Computed values

| Compound | Space group | System | Functional | Remark | Highest Γ-point phonon frequency [cm⁻¹] |
|---|---|---|---|---|---|
| Sn₂CoPd₉ | P4/mmm, #123 | - | SevenNet-0 (machine-learned potential) | without LO-TO splitting | 181 |
| CuAg₂SbS₄ | I4̄2m, #121 | - | PET-MAD-S 1.6 (machine-learned potential) | without LO-TO splitting | 322 |
| AgPt₃Hf₄ | Pm, #6 | - | GGA-PBEsol | without LO-TO splitting | 176 |
| Ca8Mg6AlCd | Cmmm | - | SevenNet-l3i5 (machine-learned potential) | without LO-TO splitting | 184 |
| PtAg₂F₆ | P3̄m1, #164 | - | SCAN | without LO-TO splitting | 579 |
| Cu₂In₃Ca₂ | C2/m, #12 | - | PET-OMat-S (machine-learned potential) | without LO-TO splitting | 171 |
| In6GaSb7 | R3 | - | MACE-MPA-0 (machine-learned potential) | without LO-TO splitting | 193 |
| Fe₂Hf | Fd3̄m, #227 | keeping the HfMo₂ lattice | GGA-PBEsol | without LO-TO splitting | 203 |
| Al₄NiCo₅WTi | Pmmm, #47 | - | MACE-MPA-0 (machine-learned potential) | without LO-TO splitting | 342 |
| Ni₂PdHf₃ | P4/mmm, #123 | - | HSE06 | without LO-TO splitting | 152 |
| TaRu7 | Fm-3m | - | PET-MAD-S 1.6 (machine-learned potential) | without LO-TO splitting | 202 |
| K2NbRuO6 | Fm-3m | - | MACE-MPA-0 (machine-learned potential) | without LO-TO splitting | 788 |